First-principles data

copper (Cu) in Fm-3m, substitutional F-P pair (both on Cu sites), 108-site supercell / DFT-r2SCAN (remark: the two sharing one site, which wasn't tried, may be lower) / F–P distance in the lowest-energy configuration found: 3.05 Å